First-principles data

## PtSeTe (space group P3m1, trigonal), P3m1 order with 75% unlike pairs
r²SCAN+rVV10 results
remark: doubtful: it includes the strain energy of another functional's geometry
E_form: -0.4 eV/atom

## Cs4HgNi3F12 (space group Cmmm)
PBE+U results
E_form: -2.5 eV/atom